Computed values

Q: What does r²SCAN give for Ta4Mo3Fe (Pmmm)?
A: The mean Bader basin volume (Ta) is 15.3 Å³, the mean Bader basin volume (Mo) is 17.6 Å³ and the mean Bader basin volume (Fe) is 14.9 Å³.

Task: estimate the r²SCAN result for Sc2HfRh3Si3 (Amm2).
Answer: nearest neighbours (Rh–Si) 2.49 Å, nearest neighbours (Hf–Si) 2.73 Å and nearest neighbours (Sc–Si) 2.73 Å